Calculated properties

crystal	space group	case	method	theoretical electronic band gap [eV]	expt.
SiAs4Se8	P-4	-	DD-RSH-CAM with spin-orbit coupling	2.02	-
chalcopyrite-type ZnGeP2	-	-	HSE06 hybrid DFT	1.93	band gap 2.2 eV
SnAl7Ag8Te16	I-4	-	HSEsol	0.00	-
AlGeO3	P-31m	start: r²SCAN	GW (G0W0@r²SCAN)	6.29	-